Crystal & System & Theory & Remark & Quadrupole interaction constant C_Q of the ⁷¹Ga nucleus [MHz] & η (EFG) \\
\hline
low-density amorphous InGaZnO$_{4}$ (4.75 g/cm³) & Ga atom (neighbours O at 1.84, 1.85 and 1.86 Å; H at 1.54 Å; nearest metal Zn at 2.75 Å; 1.54 Å from the defect) at an O vacancy holding one H (charge -1; as H on metal; the missing O was bonded to 1 In, 1 Ga and 1 Zn; nearest metals In at 1.7 Å, Zn at 1.8 Å, Ga at 2.3 Å, In at 3.7 Å and In at 4.2 Å) & HSE06 on r2SCAN geometries & such values missed their lab check; a learned potential made the glass; metals trap two of the electrons, and in HSE06 such forms are almost never as stable as charge +1 & -24.8 & 0.61 \\